With DFT-PBEsol, we obtain for the (010) face of MnFe2Ni3 intermetallic in Amm2, no. 38 (6.9-Å-thick slab) a γ_surf of 2.58 J m⁻². With DFT-PBEsol, we obtain for the (110) surface of ZrMoO4 in I41/amd (8.8 Å film) a γ_surf of 1.53 J m⁻². With vdW-DF2, we obtain for Ga4NP3 (11-20) in P3m1, no. 156 (9.2-Å-thick slab) (remark: doubtful: it includes the strain energy of another functional's geometry) a γ_surf of 0.39 J m⁻². With DFT-HSE06, we obtain for the (100) face of VIr5 intermetallic in Cmmm, no. 65 (3.8-Å-thick slab) (remark: doubtful: it includes the strain energy of another functional's geometry) a γ_surf of 3.45 J m⁻².